DFT results

HSE06 on r2SCAN geometries gives an O atom (bonded to 1 In, 1 Ga and 1 Zn; 3.24 Å from the defect) at an O vacancy holding one H (charge -1; as H on metal; the missing O was bonded to 2 Ga and 1 Zn; nearest metals Ga at 1.9 Å, Zn at 2.5 Å, Ga at 2.9 Å, Ga at 3.1 Å and In at 3.6 Å) in amorphous InGaZnO4 (remark: such values missed their lab check; a learned potential made the glass; metals trap two of the electrons, and in HSE06 such forms are almost never as stable as charge +1; includes a lasting rearrangement of the glass) a NQCC C_Q for ¹⁷O of 6.33 MHz.